Calculated properties

Formula & Space group & Theory & Remark & Mean distance from Mn to its 4 nearest neighbours [Å] \\
\hline
Fe$_{4}$HfMnO$_{8}$ & F-43m, #216 & DFT-PBE & not the ground state; doubtful & 1.994 \\